First-principles data

GGA-PBE gives Si2CGe (Pmn21) (remark: doubtful: it includes the strain energy of another functional's geometry) an E_form of 0.27 eV atom⁻¹.
PBE0@PBE gives a 2D form of Ge2AsP a calculated band gap Eg of 2.76 eV.
r2SCAN meta-GGA gives a neutral Cr-on-B antisite in CrB (Cmcm) (24-atom cell, Cr-rich) a defect formation energy of 4.19 eV.
GGA-PBEsol predicts that a (100)-oriented ZrTiO4 surface (I-4m2) (slab thickness = 5.8 Å) has an electron affinity of 4.18 eV.
GGA-PBE gives a (010)-oriented MnP-type PtSi surface (slab thickness = 5.5 Å) a density of electronic states g(E) within roughly 0.4 eV on either side of the Fermi level of 0.432 states/eV per atom.
PBEsol+D3 predicts that Mg3ZnO4 (Cmmm) has a calculated widest DOS gap near the Fermi level EF of 3.137 eV and a calculated E_LUMO − E_HOMO of 3.137 eV.
GGA-PBE predicts that a (10-11) slab of Ni3S2 (roughly 8 Å in thickness, outermost Ni sites occupied by Cr) has a magnetization M of 0.60 μB/atom.
rSCAN predicts that neutral interstitial O in B3 MgO (supercell of 32 atoms, under oxygen-rich conditions) (remark: doubtful: it includes the strain energy of another functional's geometry) has a defect formation energy of 1.43 eV.
GGA-PBE predicts that a neutral Sn vacancy defect (site 1 of 2) in SnSi4 (Cm) (supercell of 30 atoms, under silicon-rich conditions) (remark: doubtful: it includes the strain energy of another functional's geometry) has a defect formation energy of 2.32 eV.
GGA-PBE gives SiO2 (Imma) a calculated widest DOS gap near the Fermi level EF of 5.387 eV and a calculated E_LUMO − E_HOMO of 5.387 eV. Experimentally, SiO2 (α-quartz, P3121) has a band gap of 8.9 eV.
GGA-PBE gives the (11-20) surface of CdZnTe2 (R3m) (4.5 Å film) an average nearest-neighbour interatomic distance of 2.645 Å, a distance between the top and bottom atomic planes of the slab of 2.929 Å and a shortest nearest-neighbor distance of 2.591 Å.
GGA-PBEsol gives a neutral interstitial H atom in L11 NiCu (calculated in a cell of 32 atoms) (remark: doubtful) a density of electronic states g(E) within roughly 0.4 eV on either side of the Fermi level of 1.034 states/eV per atom and a spin polarization P close to the Fermi level of -11.78 %.